DFT results

Q: What does transition-state theory on ωB97M-V//r2SCAN+rVV10 give for the reaction Ru(tmm)(CO)3 → Ru(tmm)(CO)2* + CO (Ru(tmm)(CO)3 = tricarbonyl(trimethylenemethane)ruthenium) at a full inhibitor layer of (dimethylamino)dimethyl(octyl)silane (bound by SiMe2(nOct)(NMe2) + H* → SiC10H23* + C2H7N; 0.7 per nm²) on amorphous SiO2 with a methylated surface, used as a model of SiOCH, having 2.8 Si-CH3 and 1.4 OH per square nanometer (cell footprint 1.45 nm², gas pressure set to 10 Pa) (remark: not checked against measurements; one patch of a glass that a learned potential made; the slab may have a lower form; with estimated vibrations)?
A: The activation energy for reaction out of the adsorbed state from the Arrhenius equation at 250 °C is 1.71 eV, the log10 of the first-order rate constant for reaction of the adsorbed species, in s⁻¹, at 250 °C is -3.4, the log10 of the reverse rate constant in s⁻¹ at 250 °C is 9.0, the Arrhenius activation energy for desorption of the gaseous product at 250 °C is 0.20 eV, the log10(k_des/s⁻¹) of the gaseous product at 250 °C is 12.1 and the decadic logarithm of the reaction probability per incident molecule at 250 °C is -16.4.